Calculated properties

1. an O vacancy near the interface of SiO2 on the polar faces of 4H-SiC, 5.2 Å into the amorphous SiO2 from interface 1, the Si face, (0001), of 4H-SiC against SiO2, total charge 0, reaction: Si-Si + H2 → Si-H + H-Si: HSE (remark: one path at one site in one model; not checked against measurements) forward reaction barrier 2.02 eV, activation energy for the reverse reaction, E_a,r 3.35 eV, reaction energy ΔE_r (E_FS − E_IS) -1.33 eV
2. Si0.75Ge0.25(001)/SiO2 interface with Si0.75Ge0.25 pseudomorphically strained to Si, Si dangling bond (backed by two Si and one Ge, a centre of the Pb family) near the interface, 0.9 Å into the Si0.75Ge0.25 from interface 1, total charge 0, reaction: Si-H + HCl → Si-Cl + H2: HISS (remark: one path at one site in one model; not checked against measurements) forward reaction barrier 1.08 eV, activation energy for the reverse reaction, E_a,r 1.86 eV, reaction energy ΔE_r (E_FS − E_IS) -0.77 eV
3. O vacancy near the amorphous SiO2/amorphous InGaZnO4 interface (model 2), 1.8 Å into the amorphous SiO2 from interface 1, total charge 0, reaction: Si-Si + NH3 → Si-NH2 + H-Si: RPBE (remark: one path at one site in one model; may include a change elsewhere in the stack; more than one step, with one saddle converged; not checked against measurements) forward reaction barrier 0.48 eV, activation energy for the reverse reaction, E_a,r 1.68 eV
4. SiO2 on Si(001), Si dangling bond (backed by three Si, a model of the Pb1 centre) near the interface, 0.6 Å into the Si from interface 2, total charge 0, reaction: Si-H + HCl → Si-Cl + H2: HSE (remark: one path at one site in one model; not checked against measurements) forward reaction barrier 1.08 eV, activation energy for the reverse reaction, E_a,r 1.69 eV, reaction energy ΔE_r (E_FS − E_IS) -0.61 eV
5. O-vacancy center near the dielectric/semiconductor interface of HfO2/SiO2/s-Si0.75Ge0.25(001) (strained to Si), 0.3 Å into the Si0.75Ge0.25 from interface 1, the upper (001) face of Si0.75Ge0.25 against SiO2, total charge 0, reaction: among the atoms of Si-Si + HCl, a step that breaks Si-Si and O-H and forms Si-H and Si-H: HISS (remark: one path at one site in one model; a more direct path may be much lower; not checked against measurements) forward reaction barrier 2.09 eV
6. dangling bond on a Si atom bound to one O and two other Si atoms in the vicinity of the interface of HfO2-capped nitrided SiO2 on Si(001), 0.4 Å into the Si from interface 1, the upper (001) face of Si against SiO2, total charge 0, reaction: Si• + H2 → Si-H + H: HSE (remark: one path at one site in one model; the released atom ends up bonded, not free; this method missed its lab check) forward reaction barrier 0.86 eV